dissociative electron attachment to gas-phase RuF2(NH2) forming NH2⁻ and RuF2 / r²SCAN-D4//ωB97X-D3(BJ) (remark: not checked against measurements; a ground state's spin is unsure) / thermochemical threshold at 0 K: 1.63 eV
layered hexagonal (held flat) AlN with Lu on 8.33% of the cation sites, stress-free, one quasi-random Al44Lu4N48 cell / HSE06 on r²SCAN+rVV10 geometries (remark: not checked against measurements) / energy relative to the wurtzite-type (B4) structure: 201.1 meV per formula unit